Computed values

We ran ωB97M-V//ωB97X-D3(BJ) on the exit-channel complex of the protolysis NbF5(g) + HBr(g) → NbBrF4(g) + HF(g) (S = 0) (remark: not checked against measurements) and found that its 298 K enthalpy referenced to the isolated reactants is 3.8 kJ/mol.